Computed values

Within DFT (r2SCAN), a V_O–N pair near the orthorhombic Hf0.5Zr0.5O2(100)/amorphous Al2O3 heterointerface (0.7 Å into the a-Al2O3 from interface 1) (remark: one site in one model; a metastable level in HSE06; the same calculation in HSE06 missed its lab check) is found to have a transition level above valence band of orthorhombic Hf0.5Zr0.5O2 (0/-1) of 1.73 eV. Within TASK, hydrogen interstitial near the interface between orthorhombic Hf0.5Zr0.5O2(100) and amorphous SiO2 (depth of 1.8 Å in amorphous SiO2 from interface 1, 1 O neighbor(s) in charge state +1, 1 Si neighbor(s) in charge state -1) (remark: one site in one model; the same calculation in HSE06 missed its lab check) is found to have a transition level above valence band of orthorhombic Hf0.5Zr0.5O2 (+1/-1) of 2.95 eV.